Calculated properties

formula	symmetry	case	functional	remark	result
4H-SiC	P63mc	Zr on the C site (Zr_C), 4H polytype, quasi-cubic (k) C site, charge +1, 1 unpaired electron, Zr relaxed off the site, no free-carrier scattering, 1e20 defects/cm³, 300 K, relaxation-time approximation	HSE06 (partly with r²SCAN force constants) + T-matrix and Boltzmann transport	the same calculation in r2SCAN missed its lab check on dopants that give free carriers; the defect's scattering is probably a little low; leaves out scattering by the defect's spin or reorientation; from a small supercell, whose images affect the defect strongly	phonon frequency (below which 50% of the heat is carried) 2.1 THz; phonon mean free path (below which 50% of the heat is carried) 2400 nm
Nb adatom on the Al-terminated D0_22-Al3Nb(001) surface	-	ideal cut, lowest-energy termination	PBEsol + transition-state theory with r²SCAN vibrations	the same calculation in r2SCAN missed its lab check on pure metals' adatoms; its lowest form is Nb on Al's site plus Al adatom; this ideal face wouldn't be stable in equilibrium	log10 of the defect's own diffusion coefficient in cm²/s at 300 °C -25.8; log10 of the surface mass-transport diffusivity δD in cm³/s at 100 °C (stoichiometric crystal) -62.7; log10 of the surface mass-transport diffusivity δD in cm³/s at 300 °C (stoichiometric crystal) -44.8; log10 of the surface mass-transport diffusivity δD in cm³/s at 400 °C (stoichiometric crystal) -39.8
Si(100)-(2×1) surface with every surface dimer terminated by one H per atom	-	etch step (*Si)SiF3 + HCl(g) → *SiH + SiClF3(g) (HCl breaking the last Si-Si back bond; once the site has reacted with 2 HF), 1.18 nm² cell	HSE06-D3(BJ)//r²SCAN+rVV10	not checked against measurements; a better way to the gas may need less; other bonds change too; the product probably lies well above its usual form	desorption energy of the gaseous product 0.40 eV
α-cristobalite SiO2(101) with 2.4 OSiMe3 and 2.4 OH per nm²	-	etch step (*O)Si(CH3)3 + HI(g) → (*O)SiI(CH3)2 + CH4(g) (HI replacing CH3), 1.63 nm² cell	transition-state theory on ωB97M-V//r²SCAN+rVV10	r2SCAN+rVV10 missed its lab check on barriers	log10 of the rate of crossing the barrier in s⁻¹ (from the gas at 1 Torr, per free site, 25 °C) -20.5; log10 of the rate of crossing the barrier in s⁻¹ (from the gas at 1 Torr, per free site, 250 °C) -11.0; log10 of the rate of crossing the barrier in s⁻¹ (from the gas at 1 Torr, per free site, 600 °C) -5.8; log10 of the rate constant of crossing the barrier in s⁻¹ (from the adsorbed state, 25 °C) -13.6; log10 of the rate constant of crossing the barrier in s⁻¹ (from the adsorbed state, 250 °C) -3.0
gaseous Si(allyl)F3	-	name: (allyl)trifluorosilane	B2GP-PLYP-D3(BJ)//ωB97X-D3(BJ)	not checked against measurements	vertical ionization energy 10.08 eV; adiabatic ionization energy 9.51 eV
O-vacancy defect near the interface of an amorphous HfO2 film on amorphous SiO2	-	1.2 Å into the amorphous HfO2 from interface 1, total charge 0, reaction: the O vacancy + H2 → 2 H on its cations	RPBE	one path at one site in one model; the H2 is bound to the site; not checked against measurements	energy of the initial state relative to the neutral site alone and H2 in the gas 0.90 eV; energy of the transition state relative to the neutral site alone and H2 in the gas 1.02 eV; energy of the final state relative to the neutral site alone and H2 in the gas -0.74 eV
monoclinic HfO2	P21/c	C on O's site next to Si on Hf's site, charge -2, at a 4-fold site of O, C1 symmetry, local vibrational mode: the highest of 2, mainly a stretch of O-Si	HSE06 at r²SCAN's lattice	its lab check passed, but had no case like this	harmonic wavenumber 905 cm-1
the gas-phase reaction CuCl(NH3) → CuCl + NH3	-	-	a collision-limit estimate on PBE0-D3(BJ)	not checked against measurements	log10 of an upper bound on the high-pressure rate constant in s⁻¹ (200 °C) -1.9; log10 of an upper bound on the high-pressure rate constant in s⁻¹ (300 °C) 1.4; log10 of an upper bound on the high-pressure rate constant in s⁻¹ (400 °C) 3.7
reaction Al(CH3CH(CH2)CH3)3(g) + Co(CH2CHCH2)(CO)3(g) → CoAl(s) + 3 CH3C(CH2)CH3(g) + 3/2 C2H2(g) + 3 CO(g) + 5/2 H2(g)	-	-	ωB97M-V with measured sublimation enthalpies and rev-vdW-DF2's formation energy of the solid	this method missed its lab check	reaction enthalpy at 298 K 3.98 eV
Rh	Fm-3m	open step along [11-2] on the (111) surface, unreconstructed, one layer high, from the vicinal (465) surface with terraces 13.3 Å wide	r²SCAN+rVV10 on rescaled PBEsol geometries	run without spin, though a magnetic state lies lower; such dipoles came out smaller than the few measured ones	step dipole moment per period (positive if it lowers the work function) 0.378 D
the reaction SiCl3N(CH3)2* → SiCl2N(CH3)2* + Cl* on Si-terminated IrSi(011) (axes b < a < c)	-	-	RPBE//rev-vdW-DF2	not checked against measurements	reaction energy (each species adsorbed separately) -1.79 eV
the reaction Si2H6* + Cl* → SiH3SiH2* + HCl* on Sc/Si-terminated ScSi(010) (axes c < a < b)	-	-	optB88-vdW//rev-vdW-DF2	the same calculation in rev-vdW-DF2 missed its lab check; the program warned about an electronic state; a reactant or product has no intact minimum	activation barrier from the separately adsorbed reactants 2.85 eV
amorphous In-Ga-Zn oxide (In:Ga:Zn = 2:1:1)	-	Zn atom (bonded to 4 O; 3.67 Å from the defect) at interstitial H (charge +1; as a hydroxyl; nearest metals In at 2.6 Å, In at 2.8 Å, Ga at 2.8 Å, In at 2.9 Å and Ga at 3.1 Å)	r²SCAN	such values missed their lab check; a learned potential made the glass	quadrupole coupling C_Q of ⁶⁷Zn -20.3 MHz; field-gradient asymmetry η 0.37
GaAs(110) clean surface	-	reaction Zn (adatom) + Ga (top layer) → Zn (top layer) + Ga (adatom) (an adatom's exchange into the top layer), 1.35 nm² cell	transition-state theory on HSE06-D3(BJ)//r²SCAN+rVV10	not checked against measurements	log10 of the rate constant of crossing the barrier in s⁻¹ (400 °C) 4.1; log10 of the rate constant of crossing the barrier in s⁻¹ (550 °C) 5.7; log10 of the rate constant of crossing the barrier in s⁻¹ (700 °C) 6.8
aqueous conversion of [Hf(HPO4)(H2O)6]²⁺ (dodecahedral, singlet, ligand bound by 2 phosphoryl O, protonated at phosphoryl O) to [Hf(H2PO4)(OH)(H2O)5]²⁺ (pentagonal bipyramidal, singlet, ligand bound by 1 phosphoryl O, protonated at phosphoryl O ×2)	-	balanced by liquid water; ligand, in any protonation state: phosphate	LC-ωPBE-D3(BJ)/SMD//B3LYP-D4 with no outer waters	not checked against measurements	standard Gibbs energy change at 25 °C 0.1 kJ/mol
AlN(10-10) passivated with one NH2 group per top-layer Al and one H atom per top-layer N	-	reaction NH2* + H2S → SH* + NH3 (surface group's replacement), 0.93 nm² cell	rev-vdW-DF2//r²SCAN+rVV10	not checked against measurements	activation barrier (from an intermediate) 1.09 eV; transition-state energy (relative to the separated reactants) 0.64 eV; reverse barrier (from the adsorbed products) 1.19 eV; overall barrier (largest rise from any state to a later one, desorption included) 1.09 eV
bare TiN(100)	-	reaction [C4H9S]* + MoOF4 → F* + [C4H9S]MoOF3* at a full inhibitor layer of butanethiol (bound by BuSH → C4H9S* + ½ H2; 5.6 per nm²), less one molecule per cell,, 1.78 nm² cell	r²SCAN+rVV10	not checked against measurements; from a constrained structure, not a true saddle; the reference layer relaxed to a lower form; the top may be a constrained point on the way into the layer	transition-state energy (relative to the separated reactants) -0.50 eV
gas-phase reaction CH3C(O)OH + Si(OH)(OSiH3)3 → H2O + Si(OSiH3)3(OC(O)(CH3))	-	second reactant: a molecular model of a lone silanol; surface modeled: silica	r²SCAN-D4//ωB97X-D3(BJ)	not checked against measurements	activation enthalpy at 298 K (from separated reactants, singlet path) 16.1 kJ/mol
an isolated pair of neutral O and Te atoms	-	lowest electronic state found, relative to the separate atoms	scalar-relativistic Hartree-Fock	not checked against measurements	interaction energy (1.1 Å apart) 42.87 eV; interaction energy (1.2 Å apart) 24.10 eV; interaction energy (1.3 Å apart) 12.63 eV; interaction energy (1.4 Å apart) 5.865 eV; interaction energy (1.5 Å apart) 2.071 eV; interaction energy (1.6 Å apart) 0.130 eV
H-containing amorphous SiOCN (11 at.% H, simulated as Si40O40N18C10H14)	-	one CO molecule	r²SCAN+rVV10	not checked against measurements; the glass is a bond-switching model; for the intact gas, which may also react with the glass	solution energy at the lowest site (from the free gas, negative if bound, median over 5 cells) -0.36 eV; solution energy at the lowest site with zero-point energy (from the free gas, negative if bound, median over 5 cells) -0.33 eV
originally bare NiO(100) in which 2.9 O per nm² were replaced by 2 Cl apiece	-	1.38 nm² cell	r²SCAN+rVV10	a rebuilt layer, which a real surface needn't reach	highest occupied level of the slab (relative to vacuum) -6.26 eV; lowest unoccupied level of the slab (relative to vacuum) -5.46 eV
diffusion of the Ni vacancy along the Σ5 (210)[001] symmetric tilt grain boundary in fluorite NiSi2	-	-	RPBE	not checked against measurements	segregation energy from the same defect in bulk NiSi2 (negative if bound) -0.94 eV
surface reaction CH3NCH_ads → CH2NCH_ads + H_ads on IrAl(110), Al/Ir termination	-	-	harmonic transition-state theory on r²SCAN+rVV10//rev-vdW-DF2	the same calculation in rev-vdW-DF2 missed its lab check on barriers	log10 of the forward rate constant in s⁻¹ (200 °C) 1.9; log10 of the forward rate constant in s⁻¹ (300 °C) 3.7; log10 of the forward rate constant in s⁻¹ (400 °C) 5.0; log10 of the backward rate constant in s⁻¹ (300 °C, per site at unit coverages) 5.9
the reaction MoI4* + H* → MoI3* + HI* on Si-terminated Mo3Si(110)	-	-	rev-vdW-DF2	this method puts whole depositions too far uphill	reaction energy (each species adsorbed separately) 0.10 eV